First-principles data

According to r2SCAN+rVV10, C9H7NOS2 (P21/c, No. 14) has a number of electrons in occupied 2p states per C atom of 2.7, a C 2p-band center vs. VBM (occupied states) of -4.99 eV, a number of electrons in occupied 1s states per H atom of 0.7, a H 1s-band center vs. VBM (occupied states) of -5.72 eV, a number of electrons in occupied 2p states per O atom of 4.6 and an O 2p-band center vs. VBM (occupied states) of -3.84 eV.